{"formula": "ω-Al7Cu2Fe", "xc": "PBEsol", "high-energy cut-off of the phonon spectrum [meV]": 53}